{"compound": "MgCd₂S₂Te", "space_group": "P3m1", "system": "at a pressure of 1.5 GPa", "method": "HISS", "remark": "without LO-TO splitting", "highest phonon wavenumber at q = 0 (without LO–TO splitting) [cm⁻¹]": 323}
{"compound": "ditantalum silicide", "space_group": "I4/mcm", "system": "+3% equibiaxial strain in (001), other strain components zero", "method": "GGA-PBEsol", "remark": "without LO-TO splitting", "highest phonon wavenumber at q = 0 (without LO–TO splitting) [cm⁻¹]": 422}
{"compound": "Zr2CoIr3In2", "space_group": "C222", "system": "+3% biaxial strain in the (010) plane", "method": "HSE", "remark": "without LO-TO splitting", "highest phonon wavenumber at q = 0 (without LO–TO splitting) [cm⁻¹]": 245}
{"compound": "Pt8AgAu", "space_group": "P2/m", "method": "EAM (force field)", "remark": "without LO-TO splitting", "highest phonon wavenumber at q = 0 (without LO–TO splitting) [cm⁻¹]": 192}
{"compound": "Cu₃Co₄Ge₂", "space_group": "P3̄m1", "method": "r²SCAN", "remark": "without LO-TO splitting", "highest phonon wavenumber at q = 0 (without LO–TO splitting) [cm⁻¹]": 268}
{"compound": "MgZn₃Te₄", "space_group": "P3m1", "method": "BLYP", "remark": "without LO-TO splitting", "highest phonon wavenumber at q = 0 (without LO–TO splitting) [cm⁻¹]": 266}
{"compound": "CaAuF5", "space_group": "P-1", "system": "-1% biaxial strain in the (001) plane", "method": "r²SCAN", "remark": "without LO-TO splitting", "highest phonon wavenumber at q = 0 (without LO–TO splitting) [cm⁻¹]": 603}
{"compound": "B₂AsSb", "space_group": "P4̄m2", "method": "GGA-PBEsol", "remark": "without LO-TO splitting", "highest phonon wavenumber at q = 0 (without LO–TO splitting) [cm⁻¹]": 674}
{"compound": "MgHfPtZn", "space_group": "F4̄3m", "system": "(001)-plane biaxial strain: -0.75%", "method": "HSE12s", "remark": "without LO-TO splitting", "highest phonon wavenumber at q = 0 (without LO–TO splitting) [cm⁻¹]": 274}
{"compound": "Nb2VMo", "space_group": "Fm-3m", "method": "GGA-PBEsol", "remark": "without LO-TO splitting", "highest phonon wavenumber at q = 0 (without LO–TO splitting) [cm⁻¹]": 258}
{"compound": "SnSiO₄", "space_group": "P2/c", "method": "rigid-ion Morse (force field)", "remark": "without LO-TO splitting", "highest phonon wavenumber at q = 0 (without LO–TO splitting) [cm⁻¹]": 910}
{"compound": "CuTl2PS2", "space_group": "I-4m2", "method": "WC", "remark": "without LO-TO splitting", "highest phonon wavenumber at q = 0 (without LO–TO splitting) [cm⁻¹]": 286}
{"compound": "Rh₂PdGa", "space_group": "I4/mmm", "method": "GGA-PBEsol", "remark": "without LO-TO splitting", "highest phonon wavenumber at q = 0 (without LO–TO splitting) [cm⁻¹]": 236}
{"compound": "SiC₂N₄", "space_group": "Pn3̄m", "system": "at a pressure of 1 GPa", "method": "GGA-PBEsol", "remark": "without LO-TO splitting", "highest phonon wavenumber at q = 0 (without LO–TO splitting) [cm⁻¹]": 2441}
{"compound": "YAl₃O₆", "space_group": "R3", "system": "under uniaxial strain of +2.25% in the [0001] direction", "method": "r²SCAN", "remark": "without LO-TO splitting", "highest phonon wavenumber at q = 0 (without LO–TO splitting) [cm⁻¹]": 755}
{"compound": "RbYS2", "space_group": "P63/mmc", "system": "+1.5% biaxial strain in the (10-10) plane", "method": "PET-OMat-S (machine-learned potential)", "remark": "without LO-TO splitting", "highest phonon wavenumber at q = 0 (without LO–TO splitting) [cm⁻¹]": 297}
{"compound": "Zr₂V₂W₃", "space_group": "R3̄m", "method": "GGA-PBEsol", "remark": "without LO-TO splitting", "highest phonon wavenumber at q = 0 (without LO–TO splitting) [cm⁻¹]": 248}
{"compound": "SrBe2N2", "space_group": "I4/mcm", "method": "GGA-PBEsol", "remark": "without LO-TO splitting", "highest phonon wavenumber at q = 0 (without LO–TO splitting) [cm⁻¹]": 1049}
{"compound": "KGaSe₂", "space_group": "I4/mcm", "method": "HISS", "remark": "without LO-TO splitting", "highest phonon wavenumber at q = 0 (without LO–TO splitting) [cm⁻¹]": 289}
{"compound": "GaB₃N₃As", "space_group": "R3m", "method": "PET-OMAD-S (machine-learned potential)", "remark": "without LO-TO splitting", "highest phonon wavenumber at q = 0 (without LO–TO splitting) [cm⁻¹]": 1142}
{"compound": "CuIn₂", "space_group": "I4/mcm", "system": "at the lattice parameters of AuIn₂", "method": "r²SCAN", "remark": "without LO-TO splitting", "highest phonon wavenumber at q = 0 (without LO–TO splitting) [cm⁻¹]": 117}
{"compound": "Pb₂SnCl₆", "space_group": "R3̄m", "system": "at the lattice parameters of Pb₂SnBr₆", "method": "r²SCAN+rVV10", "remark": "doubtful: a control may not isolate what it is meant to, or may not be quite as described; without LO-TO splitting", "highest phonon wavenumber at q = 0 (without LO–TO splitting) [cm⁻¹]": 192}
{"compound": "In₂Ga₂AlAs₅", "space_group": "I4̄m2", "method": "GGA-PBEsol", "remark": "without LO-TO splitting", "highest phonon wavenumber at q = 0 (without LO–TO splitting) [cm⁻¹]": 358}
{"compound": "YScCu2Ga2", "space_group": "P-3m1", "system": "at 9 GPa", "method": "HSEsol", "remark": "without LO-TO splitting", "highest phonon wavenumber at q = 0 (without LO–TO splitting) [cm⁻¹]": 274}
{"compound": "Li₄RaSb₂", "space_group": "R3̄m", "system": "(0001)-plane biaxial strain: +0.5%", "method": "GGA-PBEsol", "remark": "without LO-TO splitting", "highest phonon wavenumber at q = 0 (without LO–TO splitting) [cm⁻¹]": 358}
{"compound": "SrCo₃Ga₂", "space_group": "P6/mmm", "system": "at the lattice parameters of SrIr₃Ga₂", "method": "r²SCAN", "remark": "doubtful; without LO-TO splitting", "highest phonon wavenumber at q = 0 (without LO–TO splitting) [cm⁻¹]": 230}
{"compound": "Ba₃Ti₂SnO₉", "space_group": "P3̄m1", "method": "PET-OMAD-S (machine-learned potential)", "remark": "without LO-TO splitting", "highest phonon wavenumber at q = 0 (without LO–TO splitting) [cm⁻¹]": 724}
{"compound": "MgCdSn₂P₄", "space_group": "I4̄", "method": "r²SCAN", "remark": "without LO-TO splitting", "highest phonon wavenumber at q = 0 (without LO–TO splitting) [cm⁻¹]": 364}
{"compound": "alpha-lithium boron nitride", "method": "LDA", "remark": "without LO-TO splitting", "highest phonon wavenumber at q = 0 (without LO–TO splitting) [cm⁻¹]": 1733}
{"compound": "ScBS₃", "space_group": "R3̄c", "method": "GGA-PBEsol", "remark": "without LO-TO splitting", "highest phonon wavenumber at q = 0 (without LO–TO splitting) [cm⁻¹]": 826}
{"compound": "L21 TaFe₂Al", "system": "at a pressure of 16 GPa", "method": "r²SCAN", "remark": "without LO-TO splitting", "highest phonon wavenumber at q = 0 (without LO–TO splitting) [cm⁻¹]": 383}
{"compound": "Sn₂Ge₄SiC", "space_group": "Fmm2", "system": "uniaxial ε_[001] = +2.4%, ε⊥ = 0", "method": "GFN1-xTB (tight binding)", "remark": "without LO-TO splitting", "highest phonon wavenumber at q = 0 (without LO–TO splitting) [cm⁻¹]": 488}